Calculated properties

The removal of one surface atom as GeHF(g) on germanium (110) surface, fully hydrogen-terminated with one H per top Ge atom, after adsorbing 0.7 HF per nm² (surface area of 1.36 nm² per cell) was studied in r2SCAN+rVV10 (remark: not checked against measurements; a rebuilt layer, which a real surface needn't reach; an upper bound), where its removal energy (at the easiest site found, with any ligands taken from the surface) equals 3.60 eV.